Relaxed structures from a DFT study of TiAl (P4/mmm); L10 structure, in shear on (001) along [110]

They can include metastable forms, forms that only their symmetry keeps from distorting, and reference structures, such as a clean host or a free molecule. Many lattices were held, and may come from another functional.

The crystal (TiAl), relaxed in r2SCAN with its shear strain held at 1.4% and its other strains free:
{"group": "P2/m", "cell": {"a": 2.811, "b": 2.811, "c": 4.063, "beta": 90.8}, "sites": [["Al", "1h", 0.5, 0.5, 0.5], ["Ti", "1a", 0, 0, 0]]}

The crystal (TiAl), relaxed in r2SCAN with its shear strain held at 3.5% and its other strains free:
{"group": "P2/m", "cell": {"a": 2.808, "b": 2.812, "c": 4.073, "beta": 92.0}, "sites": [["Al", "1h", 0.5, 0.5, 0.5], ["Ti", "1a", 0, 0, 0]]}

The crystal (TiAl), relaxed in r2SCAN with its shear strain held at 7% and its other strains free:
{"group": "P2/m", "cell": {"a": 2.799, "b": 2.814, "c": 4.104, "beta": 93.97}, "sites": [["Al", "1h", 0.5, 0.5, 0.5], ["Ti", "1a", 0, 0, 0]]}

The crystal (TiAl), relaxed in r2SCAN with its shear strain held at 10.5% and its other strains free:
{"group": "P2/m", "cell": {"a": 2.787, "b": 2.816, "c": 4.154, "beta": 95.89}, "sites": [["Al", "1h", 0.5, 0.5, 0.5], ["Ti", "1a", 0, 0, 0]]}

The crystal (TiAl), relaxed in r2SCAN with its shear strain held at 14% and its other strains free:
{"group": "P2/m", "cell": {"a": 2.773, "b": 2.816, "c": 4.22, "beta": 97.74}, "sites": [["Al", "1h", 0.5, 0.5, 0.5], ["Ti", "1a", 0, 0, 0]]}

The crystal (TiAl), relaxed in r2SCAN with its shear strain held at 17.5% and its other strains free:
{"group": "P2/m", "cell": {"a": 2.756, "b": 2.815, "c": 4.304, "beta": 99.51}, "sites": [["Al", "1h", 0.5, 0.5, 0.5], ["Ti", "1a", 0, 0, 0]]}

The crystal (TiAl), relaxed in r2SCAN with its shear strain held at 21% and its other strains free:
{"group": "P2/m", "cell": {"a": 2.739, "b": 2.808, "c": 4.398, "beta": 101.18}, "sites": [["Al", "1h", 0.5, 0.5, 0.5], ["Ti", "1a", 0, 0, 0]]}

The crystal (TiAl), relaxed in r2SCAN with its shear strain held at 28% and its other strains free:
{"group": "P2/m", "cell": {"a": 2.711, "b": 2.786, "c": 4.604, "beta": 104.3}, "sites": [["Al", "1h", 0.5, 0.5, 0.5], ["Ti", "1a", 0, 0, 0]]}

The crystal (TiAl), relaxed in r2SCAN with its shear strain held at 24.5% and its other strains free:
{"group": "P2/m", "cell": {"a": 2.722, "b": 2.796, "c": 4.504, "beta": 102.77}, "sites": [["Al", "1h", 0.5, 0.5, 0.5], ["Ti", "1a", 0, 0, 0]]}

The crystal (TiAl), relaxed in PBEsol with its shear strain held at 1.4% and its other strains free:
{"group": "P2/m", "cell": {"a": 2.796, "b": 2.797, "c": 4.041, "beta": 90.8}, "sites": [["Al", "1h", 0.5, 0.5, 0.5], ["Ti", "1a", 0, 0, 0]]}

The crystal (TiAl), relaxed in PBEsol with its shear strain held at 3.5% and its other strains free:
{"group": "P2/m", "cell": {"a": 2.793, "b": 2.797, "c": 4.052, "beta": 92.0}, "sites": [["Al", "1h", 0.5, 0.5, 0.5], ["Ti", "1a", 0, 0, 0]]}

The crystal (TiAl), relaxed in PBEsol with its shear strain held at 7% and its other strains free:
{"group": "P2/m", "cell": {"a": 2.783, "b": 2.797, "c": 4.087, "beta": 93.97}, "sites": [["Al", "1h", 0.5, 0.5, 0.5], ["Ti", "1a", 0, 0, 0]]}

The crystal (TiAl), relaxed in PBEsol with its shear strain held at 10.5% and its other strains free:
{"group": "P2/m", "cell": {"a": 2.768, "b": 2.796, "c": 4.144, "beta": 95.88}, "sites": [["Al", "1h", 0.5, 0.5, 0.5], ["Ti", "1a", 0, 0, 0]]}

The crystal (TiAl), relaxed in PBEsol with its shear strain held at 14% and its other strains free:
{"group": "P2/m", "cell": {"a": 2.752, "b": 2.793, "c": 4.217, "beta": 97.71}, "sites": [["Al", "1h", 0.5, 0.5, 0.5], ["Ti", "1a", 0, 0, 0]]}

The crystal (TiAl), relaxed in PBEsol with its shear strain held at 17.5% and its other strains free:
{"group": "P2/m", "cell": {"a": 2.733, "b": 2.786, "c": 4.309, "beta": 99.44}, "sites": [["Al", "1h", 0.5, 0.5, 0.5], ["Ti", "1a", 0, 0, 0]]}

The crystal (TiAl), relaxed in PBEsol with its shear strain held at 21% and its other strains free:
{"group": "P2/m", "cell": {"a": 2.715, "b": 2.775, "c": 4.41, "beta": 101.09}, "sites": [["Al", "1h", 0.5, 0.5, 0.5], ["Ti", "1a", 0, 0, 0]]}

The crystal (TiAl), relaxed in PBEsol with its shear strain held at 28% and its other strains free:
{"group": "P2/m", "cell": {"a": 2.686, "b": 2.764, "c": 4.6, "beta": 104.24}, "sites": [["Al", "1h", 0.5, 0.5, 0.5], ["Ti", "1a", 0, 0, 0]]}

The crystal (TiAl), relaxed in PBEsol with its shear strain held at 24.5% and its other strains free:
{"group": "P2/m", "cell": {"a": 2.698, "b": 2.768, "c": 4.507, "beta": 102.69}, "sites": [["Al", "1h", 0.5, 0.5, 0.5], ["Ti", "1a", 0, 0, 0]]}

The crystal (TiAl), relaxed in RPBE with its shear strain held at 1.4% and its other strains free:
{"group": "P2/m", "cell": {"a": 2.845, "b": 2.845, "c": 4.105, "beta": 90.8}, "sites": [["Al", "1h", 0.5, 0.5, 0.5], ["Ti", "1a", 0, 0, 0]]}

The crystal (TiAl), relaxed in RPBE with its shear strain held at 3.5% and its other strains free:
{"group": "P2/m", "cell": {"a": 2.843, "b": 2.846, "c": 4.115, "beta": 92.0}, "sites": [["Al", "1h", 0.5, 0.5, 0.5], ["Ti", "1a", 0, 0, 0]]}

The crystal (TiAl), relaxed in RPBE with its shear strain held at 7% and its other strains free:
{"group": "P2/m", "cell": {"a": 2.834, "b": 2.847, "c": 4.148, "beta": 93.97}, "sites": [["Al", "1h", 0.5, 0.5, 0.5], ["Ti", "1a", 0, 0, 0]]}

The crystal (TiAl), relaxed in RPBE with its shear strain held at 10.5% and its other strains free:
{"group": "P2/m", "cell": {"a": 2.822, "b": 2.848, "c": 4.2, "beta": 95.89}, "sites": [["Al", "1h", 0.5, 0.5, 0.5], ["Ti", "1a", 0, 0, 0]]}

The crystal (TiAl), relaxed in RPBE with its shear strain held at 14% and its other strains free:
{"group": "P2/m", "cell": {"a": 2.808, "b": 2.846, "c": 4.27, "beta": 97.73}, "sites": [["Al", "1h", 0.5, 0.5, 0.5], ["Ti", "1a", 0, 0, 0]]}

The crystal (TiAl), relaxed in RPBE with its shear strain held at 17.5% and its other strains free:
{"group": "P2/m", "cell": {"a": 2.792, "b": 2.842, "c": 4.358, "beta": 99.49}, "sites": [["Al", "1h", 0.5, 0.5, 0.5], ["Ti", "1a", 0, 0, 0]]}

The crystal (TiAl), relaxed in RPBE with its shear strain held at 21% and its other strains free:
{"group": "P2/m", "cell": {"a": 2.776, "b": 2.833, "c": 4.458, "beta": 101.15}, "sites": [["Al", "1h", 0.5, 0.5, 0.5], ["Ti", "1a", 0, 0, 0]]}

The crystal (TiAl), relaxed in RPBE with its shear strain held at 28% and its other strains free:
{"group": "P2/m", "cell": {"a": 2.752, "b": 2.816, "c": 4.657, "beta": 104.29}, "sites": [["Al", "1h", 0.5, 0.5, 0.5], ["Ti", "1a", 0, 0, 0]]}

The crystal (TiAl), relaxed in RPBE with its shear strain held at 24.5% and its other strains free:
{"group": "P2/m", "cell": {"a": 2.763, "b": 2.822, "c": 4.56, "beta": 102.74}, "sites": [["Al", "1h", 0.5, 0.5, 0.5], ["Ti", "1a", 0, 0, 0]]}
